First-principles data

Formula	Symmetry	Method	Remark	Result
triclinic Bi$_4$Ru$_6$O$_{19}$	P1	r2SCAN	-	net magnetization 0.00 μB/atom
tetragonal Ba$_5$Ni$_2$Bi(100) surface	I4/mcm	r2SCAN	-	E$_{vac}$ − E$_F$ 2.25 eV
monoclinic Fe$_{10}$O$_{11}$	C2	r2SCAN+U+rVV10	-	largest local moment 3.63 μ_B; μ$_{0M}$ 0.00 T; energy gain of the FM state over the most stable alternative spin configuration -89 meV per magnetic atom
trigonal InGeAsO$_6$(11-21) surface	P321	r2SCAN+rVV10	about 0.4 eV more on a face of like energy	semi-local DFT electron affinity (EA) 5.57 eV; ionization energy (IE) calculated with a semilocal XC functional 8.09 eV